First-principles data

InBiTe₂ in C2/m by DFT (PBEsol) → ΔEf -0.12 eV per atom
CsLi₂TaS₄ in I4̄2m by DFT (PBEsol) → ΔEf -1.19 eV per atom
PbSnS₂ in P4/nmm by DFT (PBEsol) → ΔEf -0.51 eV per atom
molybdenum triboride in C2/m by PET-OMat-S (machine-learned potential) → ΔEf -0.25 eV per atom